Calculated properties

1. the gas-phase dissociation ZnFI⁻ → ZnI + F⁻: ωB97M-V//ωB97X-D3(BJ) (remark: not checked against measurements) dissociation energy at 0 K 2.90 eV
2. gas-phase dissociation AsH(iPr)⁺ (rearranged) → AsH⁺ + iPr: ωB97M-V//ωB97X-D3(BJ) (remark: not checked against measurements) dissociation energy at 0 K 3.99 eV
3. gas-phase dissociation TaMeCl⁻ → TaMe + Cl⁻: ωB97M-V//ωB97X-D3(BJ) (remark: not checked against measurements; a ground state's spin is unsure) dissociation energy at 0 K 2.42 eV
4. the gas-phase dissociation acnac⁺ (rearranged) → CH3C(O)CHC(CH3)NCH2⁺ + H, parent molecule: the neutral radical of the 4-methylamino-3-penten-2-onato ligand: ωB97M-V//ωB97X-D3(BJ) (remark: not checked against measurements) dissociation energy at 0 K 3.97 eV
5. the gas-phase dissociation SnH2(C2H4)⁻ (in loosely held pieces) → SnH(C2H4)⁻ + H: ωB97M-V//ωB97X-D3(BJ) (remark: not checked against measurements) dissociation energy at 0 K 2.08 eV
6. reaction TeI⁺(g) → Te(g) + I⁺(g): ωB97M-V//ωB97X-D3(BJ) (remark: not checked against measurements) dissociation energy at 0 K 3.54 eV
7. the gas-phase dissociation TiClBr2⁻ → TiClBr + Br⁻: ωB97M-V//ωB97X-D3(BJ) (remark: not checked against measurements) dissociation energy at 0 K 2.73 eV
8. the gas-phase dissociation MoH2F3⁺ (rearranged) → MoHF3 + H⁺: ωB97M-V//ωB97X-D3(BJ) (remark: not checked against measurements) dissociation energy at 0 K 6.40 eV